First-principles data

We ran PBEsol (partly with r2SCAN force constants) + T-matrix and Boltzmann transport on Li on C's site in 4H-SiC [P63mc] (4H polytype, quasi-cubic (k) C site, charge -1, Li relaxed off the site, like an interstitial beside a vacancy, no free-carrier scattering, averaged over directions) (remark: the same calculation in r2SCAN missed its lab check on dopants that give free carriers; the defect's scattering is probably a little low; from a small supercell, whose images affect the defect strongly) and found that its lattice thermal conductivity at 300 K (1e17 defects/cm³) is 424 W/(m K), its lattice thermal conductivity at 300 K (1e18 defects/cm³) is 414 W/(m K), its lattice thermal conductivity at 300 K (1e19 defects/cm³) is 342 W/(m K) and its lattice thermal conductivity at 300 K (1e20 defects/cm³) is 181 W/(m K).